Simulation summary

amorphous B42Al39Ba19 oxide
functional: r2SCAN with HSE06's shift
remark: a learned potential made the glass
computed Eg (Tauc): 6.218 eV
index of refraction at 633 nm: 1.598

amorphous Ge0.43Te0.19Se0.38
functional: r2SCAN with HSE06's shift
remark: a learned potential made the glass; this method failed a lab check: Tauc gap, between like materials
computed Eg (Tauc): 0.904 eV

amorphous In0.58Ga0.19W0.12Zn0.11O1.63
functional: r2SCAN with HSE06's shift
remark: a learned potential made the glass
computed Eg (Tauc): 3.075 eV
index of refraction at 633 nm: 2.052

amorphous Al0.11Te0.89O1.94
functional: r2SCAN with HSE06's shift
remark: a learned potential made the glass
computed Eg (Tauc): 3.539 eV
index of refraction at 633 nm: 2.120

amorphous Hf0.76Zr0.14Ti0.1O2
functional: r2SCAN with HSE06's shift
remark: a learned potential made the glass
computed Eg (Tauc): 4.508 eV
index of refraction at 633 nm: 2.132

amorphous Y0.56Zr0.44O1.72
functional: r2SCAN with HSE06's shift
remark: a learned potential made the glass
computed Eg (Tauc): 5.227 eV
index of refraction at 633 nm: 2.071

amorphous Hf0.39Zr0.33Al0.28O1.86
functional: r2SCAN with HSE06's shift
remark: a learned potential made the glass
computed Eg (Tauc): 5.410 eV
index of refraction at 633 nm: 2.039

amorphous Ge0.3As0.21Te0.27S0.22
functional: r2SCAN with HSE06's shift
remark: a learned potential made the glass; this method failed a lab check: Tauc gap, between like materials
computed Eg (Tauc): 0.843 eV

amorphous Si0.2As0.09Te0.71
functional: r2SCAN with HSE06's shift
remark: a learned potential made the glass; this method failed a lab check: Tauc gap, between like materials
computed Eg (Tauc): 0.847 eV

amorphous Al65B24Ge11 oxide
functional: r2SCAN with HSE06's shift
remark: a learned potential made the glass
computed Eg (Tauc): 5.449 eV
index of refraction at 633 nm: 1.648

amorphous silicon boron aluminum oxynitride (B/(Si+B+Al) = 0.13, Al/(Si+B+Al) = 0.05, N/(N+O) = 0.56)
functional: r2SCAN with HSE06's shift
remark: a learned potential made the glass
computed Eg (Tauc): 4.709 eV
index of refraction at 633 nm: 1.804

amorphous Ta81Hf11Ga8 oxide
functional: r2SCAN with HSE06's shift
remark: a learned potential made the glass
computed Eg (Tauc): 4.691 eV
index of refraction at 633 nm: 2.099

amorphous hafnium silicon zirconium oxynitride (Si/(Hf+Si+Zr) = 0.2, Zr/(Hf+Si+Zr) = 0.13, N/(N+O) = 0.27)
functional: r2SCAN with HSE06's shift
remark: a learned potential made the glass
computed Eg (Tauc): 3.960 eV
index of refraction at 633 nm: 2.189

amorphous Ta0.78Zr0.22O2.39
functional: r2SCAN with HSE06's shift
remark: a learned potential made the glass
computed Eg (Tauc): 4.648 eV
index of refraction at 633 nm: 2.130

amorphous Ge32As28Se40
functional: r2SCAN with HSE06's shift
remark: a learned potential made the glass; this method failed a lab check: Tauc gap, between like materials
computed Eg (Tauc): 1.112 eV

amorphous silicon barium oxynitride (Ba/(Si+Ba) = 0.25, N/(N+O) = 0.53)
functional: r2SCAN with HSE06's shift
remark: a learned potential made the glass
computed Eg (Tauc): 4.507 eV
index of refraction at 633 nm: 1.833

amorphous Ta48Te52 oxide
functional: r2SCAN with HSE06's shift
remark: a learned potential made the glass
computed Eg (Tauc): 3.881 eV
index of refraction at 633 nm: 2.157

amorphous La0.57Hf0.43O1.71
functional: r2SCAN with HSE06's shift
remark: a learned potential made the glass
computed Eg (Tauc): 5.311 eV
index of refraction at 633 nm: 2.083

amorphous silicon aluminum oxynitride (Al/(Si+Al) = 0.37, N/(N+O) = 0.54)
functional: r2SCAN with HSE06's shift
remark: a learned potential made the glass
computed Eg (Tauc): 5.088 eV
index of refraction at 633 nm: 1.844

amorphous zirconium aluminum oxynitride (Al/(Zr+Al) = 0.46, N/(N+O) = 0.45)
functional: r2SCAN with HSE06's shift
remark: a learned potential made the glass
computed Eg (Tauc): 3.466 eV
index of refraction at 633 nm: 2.293

amorphous Hf0.54Ta0.38Si0.08O2.19
functional: r2SCAN with HSE06's shift
remark: a learned potential made the glass
computed Eg (Tauc): 4.993 eV
index of refraction at 633 nm: 2.044

amorphous hafnium scandium zirconium oxynitride (Sc/(Hf+Sc+Zr) = 0.34, Zr/(Hf+Sc+Zr) = 0.26, N/(N+O) = 0.29)
functional: r2SCAN with HSE06's shift
remark: a learned potential made the glass
computed Eg (Tauc): 3.564 eV
index of refraction at 633 nm: 2.353

amorphous Al0.83Ta0.17O1.67
functional: r2SCAN with HSE06's shift
remark: a learned potential made the glass
computed Eg (Tauc): 4.910 eV
index of refraction at 633 nm: 1.780

amorphous Ge0.22Sb0.18Te0.45Se0.15
functional: r2SCAN with HSE06's shift
remark: a learned potential made the glass; this method failed a lab check: Tauc gap, between like materials
computed Eg (Tauc): 0.728 eV

amorphous Al41Si32Ba27 oxynitride with 19% N
functional: r2SCAN with HSE06's shift
remark: a learned potential made the glass
computed Eg (Tauc): 4.702 eV
index of refraction at 633 nm: 1.728

amorphous Ti0.4Ta0.35Y0.25O2.05
functional: r2SCAN with HSE06's shift
remark: a learned potential made the glass
computed Eg (Tauc): 4.307 eV
index of refraction at 633 nm: 2.156

amorphous Hf0.55Zr0.2Ti0.15Al0.1O1.95
functional: r2SCAN with HSE06's shift
remark: a learned potential made the glass
computed Eg (Tauc): 4.545 eV
index of refraction at 633 nm: 2.118

amorphous Si45Al30B25 oxynitride with 19% N
functional: r2SCAN with HSE06's shift
remark: a learned potential made the glass
computed Eg (Tauc): 5.746 eV
index of refraction at 633 nm: 1.616

amorphous silicon boron oxynitride (B/(Si+B) = 0.39, N/(N+O) = 0.32)
functional: r2SCAN with HSE06's shift
remark: a learned potential made the glass
computed Eg (Tauc): 5.462 eV
index of refraction at 633 nm: 1.617

amorphous Hf0.53Zr0.34Ti0.13O2
functional: r2SCAN with HSE06's shift
remark: a learned potential made the glass
computed Eg (Tauc): 4.519 eV
index of refraction at 633 nm: 2.157

amorphous Si0.88Ge0.07B0.05O1.97
functional: r2SCAN with HSE06's shift
remark: a learned potential made the glass
computed Eg (Tauc): 6.331 eV
index of refraction at 633 nm: 1.487

amorphous Si0.53Mg0.31Sr0.16O1.53
functional: r2SCAN with HSE06's shift
remark: a learned potential made the glass
computed Eg (Tauc): 6.043 eV
index of refraction at 633 nm: 1.594